Simulation summary

P at the Σ13 (431)[-111] symmetric tilt grain boundary in bcc Mo, substituting for Mo, 0.99 solute atoms per nm² / DFT-r2SCAN / shortest P-Mo distance 2.40 Å / Bader charge of the P solute -1.14 e / expansion normal to the boundary, relative to the clean one -0.06 Å